Computed values

[PBE] GaAlAsSb (P3m1), (11-20) surface, 8.4 Å film: VBM depth below vacuum = 5.1 eV
[PBE+D3(BJ)] CdI2-type PtSe2: unit-cell edge length a = 3.770 angstrom, c = 4.829 angstrom; vs experimental value: a = 3.724, c = 5.062 Å (trigonal, C6)
[PET-MAD-S 1.6 (machine-learned potential)] ordered NbAs0.5P0.5 (Imm2, no. 44): volume = 17 Å^3/atom
[LDA] C1 Se1 W1 (Pmn21, no. 31), sheet, layer count 1: density of states within about 0.2 eV of the Fermi energy = 0.470 states/eV per atom
[rev-vdW-DF2] yellow TlI, sheet, layer count 1: cleavage energy Ecl = 0.3 J/m^2
[vdW-DF-cx] Ag1 Al2 Cu1 O4 (P-6m2, no. 187), (11-20) slab, d_slab = 4.4 Å: conduction band minimum below the vacuum level = 3.8 eV
[PBE] Pb3 S1 Se1 Te1 (P3m1, no. 156), (11-20) slab, d_slab = 8.6 Å: conduction band minimum below the vacuum level = 3.6 eV
[PBEsol] Nb1 O8 Si2 Y1 (I-4, no. 82), point defect P_{O} (site 1 of 2), substituted fraction x = 1/16: c = 11.26 angstrom, mean distance between the dopant and the closest atom = 1.775 angstrom, relative change in mean atomic volume = 10.84 %
[PBEsol] Sn2Ge2S4Te3Se, sheet (remark: doubtful): E_vac − EF = 5.4 eV
[PBE] ordered LiTa0.5Nb0.5O3 (R3, no. 146): volume = 11 Å^3/atom
[GLLB-SC] Mg1 S2 Se1 Zn2 (P3m1, no. 156), point defect Se_{i} (q = 0), supercell of 24 atoms: calculated maximum gap around the Fermi energy = 3.223 eV, calculated ε(lowest unoccupied) − ε(highest occupied) = 3.223 eV
[PBEsol] Ga1 Zn5 (P-6m2, no. 187): unit-cell edge length a = 2.679 angstrom, c = 14.21 angstrom
[PBE+D3(BJ)] ordered MoS1.5Se0.5 (P3m1, no. 156), point defect Sb_{S} (site 2 of 3), dopant: Sb, 8.33%: unit-cell edge length a = 3.202 angstrom, c = 12.19 angstrom, ⟨dNN⟩ (dopant site, 3-fold coordination) = 2.725 angstrom, relative change in mean atomic volume = 1.112 %
[PBEsol] AlTaO4 (Pbcn), (010) surface, 16.9 Å film: VBM depth below vacuum = 7.1 eV
[PBE+D3(BJ)] ordered In0.5Ga0.5Se (P63mc, no. 186) (remark: without LO-TO splitting): maximum zone-center phonon frequency (no LO-TO splitting) = 266 1/cm
[LDA] W3MoSi8 (P2/m), neutral W vacancy (site 1 of 2), 24-atom cell, from the pure elements (remark: doubtful: it includes the strain energy of another functional's geometry): defect formation energy = 3.5 eV
[r2SCAN] ordered Cd0.75Hg0.25S (Cm, no. 8): directionally averaged hole effective mass (harmonic mean) = 0.315 m_e
[LDA] InGa2As3 (Imm2), (100) surface, 8.1 Å film: surface formation energy = 0.7 J/m^2
[rev-vdW-DF2] Hf1 N2 W1 (P-6m2, no. 187), point defect Nb_{W}, dopant: Nb, 25%: density of states within about 0.4 eV of the Fermi energy = 0.175 states/eV per atom
[PBE] PbCdSe2 (Pmn21), (100) surface, 6.1 Å film: conduction band minimum below the vacuum level = 4.1 eV
[PBEsol+U] Al1 N5 Sc3 Y1 (Cm, no. 8), point defect Mn_{Sc} (site 3 of 3), substituted fraction x = 1/9: total spin magnetic moment of the cell = 4.001 Bohr magnetons, highest spin moment of any atom = 3.970 Bohr magnetons
[rev-vdW-DF2] BP (P63/mmc), sheet, 3 layers: cleavage energy Ecl = 0.4 J/m^2
[r2SCAN] Hf2 Nb1 O8 W1 (Pm, no. 6): volume = 12 Å^3/atom
[PBEsol] Cu (Fm-3m), (001) surface, 9.1 Å film: density of states within about 0.2 eV of the Fermi energy = 0.289 states/eV per atom